formula & functional & remark & 0 K thermochemical threshold energy [eV] \\
\hline
O⁻ formation from gaseous Ru(O)H2 by electron-induced ion-pair dissociation, leaving a rearranged RuH2⁺ fragment & B2GP-PLYP-D3(BJ)//ωB97X-D3(BJ) & not checked against measurements & 11.28 \\
gas-phase DEA channel Rh(PH3) + e⁻ → Rh⁻ + PH3 & ωB97M-V//ωB97X-D3(BJ) & not checked against measurements; an atom's spin-orbit lowering may be too small & 0.90 \\